Computed values

monoclinic Ga2 Po1 Te3 Zn1 (Cm) by PBEsol -> mean distance from Po to its 3 nearest neighbours 2.724 Å, mean distance from Te to its 3 nearest neighbours 2.646 Å